Calculated properties

GaTi6N4 (space group Cmcm) / r²SCAN / volume: 11 Å³ per atom